DFT results

rSCAN predicts that Ba₂SrHf₃O₉ (space group Cmmm) (remark: doubtful) has a hole effective mass mh* harmonically averaged over directions of 1.245 m0.

EAM (force field) gives the (101) surface of MoSi2-type FeAl2 (space group I4/mmm) (14.0 Å film) an E_surf of 1.40 J m-2.

B3LYP gives Mg2GeSiO6 (space group R3) a theoretical largest spacing between adjacent energy levels near the Fermi level of 6.560 eV and a theoretical energy gap between occupied and unoccupied states of 6.560 eV.

LDA gives FeSi-type MnSi a density of states within about 0.2 eV of the Fermi energy of 0.691 states/eV per atom, a DOS spin polarization near EF of -38.79 % and a largest single-site spin moment (m_max) of 1.115 Bohr magnetons. Experimentally, it has an ordered moment of 0.4 μB (B20, for Mn, approximate, low-temperature helical phase).

GGA-PBE predicts that Ga substituting for Pt in SnPtS4 (space group P3m1) (1 in 4) has a theoretical largest spacing between adjacent energy levels near the Fermi level of 0.436 eV and a theoretical energy gap between occupied and unoccupied states of 0.000 eV.

PET-OMat-S (machine-learned potential) predicts that a neutral Ba vacancy in tetragonal BaTiO3 (space group P4mm) (under -1% of biaxial strain in the (001) plane, 40-atom cell, from the pure elements) has a ΔEf of 7.72 eV.

r²SCAN gives a neutral vacancy on the Zr sublattice in Y₂Zr₂O₇ (space group Fd3̄m) (44-atom simulation cell) a mean radial displacement of the defect's first coordination shell (positive outward) of 0.129 Å and a maximum atomic displacement in the host lattice of 0.245 Å.

GGA-PBEsol gives the (101) surface of ZrO2 (space group P42/nmc) (8.8 Å film) an E_surf of 1.16 J m-2. In the lab, ZrO2 (tetragonal, P42/nmc) shows a mean surface energy of 0.9 J/m² (powder, nanostructure, surface enthalpy, nanocrystalline, area from XRD crystallite size, oxide melt solution calorimetry).

GGA-PBE gives a (110)-oriented surface of YNbPd (space group I4mm) (film thickness 4.6 Å) an E_vac − EF of 2.35 eV.

PBE+D3 gives the (001) surface of Al4GeO8 (space group C2/m) (7.6 Å film) a conduction band minimum below the vacuum level of 4.78 eV.

r²SCAN gives the (001) surface of beta-TaNO (space group P21/c) (10.2 Å film) a conduction band minimum below the vacuum level of 5.04 eV.

GGA-PBEsol predicts that a film with its surfaces parallel to the (112̄0) planes of NiAs (~7 Å thick, outermost Ni replaced by Cr) has a theoretical Eg of 0.00 eV.